MgMnSn (P4/nmm) was studied in TM, where its magnetic moment equals 1.17 μ_B/atom.